SiO2, primary knock-on oxygen atom, α-quartz phase, primary knock-on atom with 2 bonds to Si, 180 atoms, T = 0 K, initial velocity along [-0.37 -0.63 1 -0.83] at 23° to one of its bond vectors, aimed 0.6 Å off the Si atom 1.5 Å ahead
functional: r2SCAN molecular dynamics
peak kinetic energy of any non-PKA atom (11.9 eV recoil): 5.2 eV
peak kinetic energy of any non-PKA atom (14.3 eV recoil): 6.4 eV
peak kinetic energy of any non-PKA atom (17.2 eV recoil): 7.6 eV
peak kinetic energy of any non-PKA atom (20.6 eV recoil): 9.3 eV
peak kinetic energy of any non-PKA atom (24.8 eV recoil): 11.2 eV
peak kinetic energy of any non-PKA atom (29.7 eV recoil): 13.4 eV

Si3N4, recoiling Si atom, β-Si3N4 structure, bonded to 4 N, 182-atom cell at 0 K, kicked about 3° off [-1010], 55° from pointing at a bonded neighbour, on a line that passes 0.9 Å from the N atom 3.2 Å ahead
functional: r2SCAN molecular dynamics
peak kinetic energy of any non-PKA atom (35.7 eV recoil): 4.2 eV
peak kinetic energy of any non-PKA atom (42.8 eV recoil): 5.0 eV
peak kinetic energy of any non-PKA atom (51.4 eV recoil): 5.8 eV
peak kinetic energy of any non-PKA atom (61.6 eV recoil): 6.6 eV
peak kinetic energy of any non-PKA atom (67.5 eV recoil): 7.3 eV
peak kinetic energy of any non-PKA atom (74 eV recoil): 8.3 eV

Si (Fd-3m), primary knock-on silicon atom, T = 0 K, 144 atoms, CN = 4 (Si), initial velocity along [-0.17 -0.23 1], 39° off the PKA→bonded neighbor vector, impact parameter b = 1.5 Å to Si 1.8 Å ahead
functional: r2SCAN molecular dynamics
peak kinetic energy of any non-PKA atom (20.6 eV recoil): 3.4 eV

Al2O3, primary knock-on oxygen atom, corundum structure, PKA coordinated by 4 Al, 190-atom supercell, T = 0 K, recoil direction about 3° from [0001] and 49° from the direction to a bonded neighbor, impact parameter 0.3 Å with the O atom 4.3 Å ahead
functional: r2SCAN molecular dynamics
peak kinetic energy of any non-PKA atom (11.9 eV recoil): 1.6 eV
peak kinetic energy of any non-PKA atom (14.3 eV recoil): 2.2 eV
peak kinetic energy of any non-PKA atom (17.2 eV recoil): 2.9 eV
peak kinetic energy of any non-PKA atom (20.6 eV recoil): 3.7 eV
peak kinetic energy of any non-PKA atom (24.8 eV recoil): 4.0 eV
peak kinetic energy of any non-PKA atom (29.7 eV recoil): 3.4 eV